Computed values

Within r2SCAN, ordered AgCd0.5Zn1.5AlS4 (space group P1) is found to have a frequency of the highest optical mode at Γ in the computed cell of 449.3 1/cm.

LuCu4In (space group F-43m) (+1.2% biaxial strain in the (001) plane) was studied in r2SCAN, where its near-Fermi-level density of states (DOS, window half-width ≈ 0.2 eV) equals 0.103 states/eV per atom, its strain energy equals 2.617 meV atom⁻¹ and its ⟨σ∥⟩ (tension positive) equals 2.298 GPa.